Formula, Symmetry, System, Theory, Result
MoPd6Al, "P4/mmm, tetragonal", "Sn_Al center, 1 in 4", DFT-r2SCAN, D(E) averaged from about 0.4 eV below to about 0.4 eV above EF 0.544 states/eV per atom; spin polarization ratio near the Fermi energy 38.04 %; maximum local spin moment 1.057 Bohr magnetons
Ti2Ru3Ga, "P-3m1, trigonal", "V_Ru^{0} center (next to 3 Ga and 5 Ti), 36-atom cell", SOGGA, D(E) averaged from about 0.4 eV below to about 0.4 eV above EF 0.614 states/eV per atom
Au2In6Sn, "P-3m1, trigonal", "V_Sn^{0} center, 36-atom cell", r2SCAN+D3(BJ), D(E) averaged from about 0.4 eV below to about 0.4 eV above EF 0.370 states/eV per atom
BaNb7O9, "P4/mmm, tetragonal", -, DFT-r2SCAN, D(E) averaged from about 0.4 eV below to about 0.4 eV above EF 0.234 states/eV per atom
TiVMo6, P4/mmm, -, r2SCAN+SOC, D(E) averaged from about 0.4 eV below to about 0.4 eV above EF 0.620 states/eV per atom
Hf2Co3Al, "P63/mmc, hexagonal", -, AM05, D(E) averaged from about 0.4 eV below to about 0.4 eV above EF 0.921 states/eV per atom
Nb2PdS4, "P-1, triclinic", -, DFT-r2SCAN, D(E) averaged from about 0.4 eV below to about 0.4 eV above EF 0.491 states/eV per atom
CdHg2Te3, "F222, orthorhombic", "Li_Hg center, 1 in 10", DFT-r2SCAN, D(E) averaged from about 0.4 eV below to about 0.4 eV above EF 0.329 states/eV per atom
LaPt2Ni, "C2/m, monoclinic", "Y_La center (20-fold site), 1 in 9", DFT-r2SCAN, D(E) averaged from about 0.4 eV below to about 0.4 eV above EF 0.657 states/eV per atom; spin polarization ratio near the Fermi energy -18.00 %; cell spin magnetic moment 4.052 Bohr magnetons; maximum local spin moment 0.549 Bohr magnetons
ScPt9Sn2, P4/mmm, "In substituting for Sn, 1 in 4", DFT-HSE06, D(E) averaged from about 0.4 eV below to about 0.4 eV above EF 0.425 states/eV per atom
MgY2Zn4, "C2/m, monoclinic", -, GAM, D(E) averaged from about 0.4 eV below to about 0.4 eV above EF 0.593 states/eV per atom
Hf3Zr3IrSb2, "P31m, trigonal", "Zr_Hf^{0} center, 27-atom cell", vdW-DF3-opt1, D(E) averaged from about 0.4 eV below to about 0.4 eV above EF 0.781 states/eV per atom
PtTiNb2S8, P3m1, "Hf substituting for Nb (site 2 of 2), 1 in 8", HISS, D(E) averaged from about 0.4 eV below to about 0.4 eV above EF 0.233 states/eV per atom
CaRh2GaGe, "I4mm, tetragonal", "Zn_Ga center, 1 in 5", DFT-HSE06, D(E) averaged from about 0.4 eV below to about 0.4 eV above EF 0.332 states/eV per atom
Mg4ScSe5, "I4/mmm, tetragonal", "Cd_Mg center (site 2 of 2), 1 in 20", DFT (LDA), D(E) averaged from about 0.4 eV below to about 0.4 eV above EF 0.254 states/eV per atom
Ni4Cu3Al7, "Amm2, orthorhombic", "Ge_Al center (site 2 of 7), 14.3% Ge", DFT-r2SCAN, D(E) averaged from about 0.4 eV below to about 0.4 eV above EF 0.276 states/eV per atom
Mo4WAl, C2/m, -, revTPSS, D(E) averaged from about 0.4 eV below to about 0.4 eV above EF 0.586 states/eV per atom
double perovskite Ba2NiOsO6, -, "S_O center, 1 in 24", DFT-PBEsol, D(E) averaged from about 0.4 eV below to about 0.4 eV above EF 0.544 states/eV per atom; spin polarization ratio near the Fermi energy 24.50 %; cell spin magnetic moment 14.27 Bohr magnetons; maximum local spin moment 1.565 Bohr magnetons
Sc2Rh5B2Si, "P4/mbm, tetragonal", "Sb_Si center, 1 in 4", DFT-HSE06, D(E) averaged from about 0.4 eV below to about 0.4 eV above EF 0.176 states/eV per atom
Zr4As3, "I-43d, cubic", "V_Zr^{0} center, 28-atom cell", DFT-r2SCAN, D(E) averaged from about 0.4 eV below to about 0.4 eV above EF 0.541 states/eV per atom
La2Rh3GaSi4, "P-4m2, tetragonal", "V_Si^{0} center (site 1 of 3), 30-atom cell", r2SCAN+SOC, D(E) averaged from about 0.4 eV below to about 0.4 eV above EF 0.520 states/eV per atom
Ru2PtGa4, I4/mmm, "Ni substituting for Pt, 1 in 4", DFT-PBEsol, D(E) averaged from about 0.4 eV below to about 0.4 eV above EF 0.394 states/eV per atom
CaPtPb2O6, "Cmmm, orthorhombic", "H_i^{0} center, 30-atom cell", DFT-HSE06, D(E) averaged from about 0.4 eV below to about 0.4 eV above EF 0.071 states/eV per atom
Ir3Ni4, I4/mmm, "Pt substituting for Ir (next to 8 Ir and 4 Ni), 1 in 15", DFT-PBEsol, D(E) averaged from about 0.4 eV below to about 0.4 eV above EF 1.560 states/eV per atom